Calculated properties

Q: What does r2SCAN ΔSCF on r2SCAN+rVV10 geometries give for a surface Mo atom (bonded to 2 O and 10 Mo, and to O of the adsorbate; 1.1 Å below the adsorbate-free surface's top heavy atom; Mo-O 2.03 to 2.09 Å, Mo-Mo 2.67 to 3.15 Å, Mo-adsorbate O 2.27 Å) beside intact adsorbed hexafluoroacetylacetone (enol) on Mo(110), with half a layer of O in threefold hollows (2×1) (coverage 0.89 per nm²) (remark: its lab check passed, but had no case like this; at best metastable, as a reacted form is lower)?
A: The core-level Mo 3d5/2 binding energy (from the Fermi level, calibrated to one measured line) is 228.34 eV, the core-level Mo 3d5/2 binding-energy shift (relative to the substrate's own line) is 0.44 eV, the initial-state part of the Mo 3d5/2 shift (relative to the substrate's own line) is 0.54 eV and the final-state (screening) part of the Mo 3d5/2 shift (relative to the substrate's own line) is -0.10 eV.